| Formula | Symmetry | System | Theory | Remark | Calculated band gap E_g [eV] | measured |
|---|---|---|---|---|---|---|
| Al2TeSe4 | I4/m | +1% biaxial strain in the (001) plane | DD-r2SCANH | - | 2.36 | - |
| InSbO4 | F-43m | - | HSE | - | 3.69 | - |
| Ti2ZrGeO8 | I-4 | - | PBEsol0 | - | 4.96 | - |
| Ta2CaO6 | C2/m | - | GW (G0W0@r2SCAN) | - | 6.43 | Ta2CaO6 (phase not stated): band gap 4.0 eV |
| YZnGa2Al4 | P4/mmm | - | r²SCAN | - | 0.00 | - |
| IrSrNaH6 | F-43m | - | HSE12 | - | 5.18 | - |
| Cs3TlF4 | R3m | - | r²SCAN | - | 4.59 | - |
| Sn4STe3 | R-3m | - | r2SCAN0+SOC | doubtful: the cells may be in different spin or electronic states, so their differences needn't come from the stated change | 0.21 | - |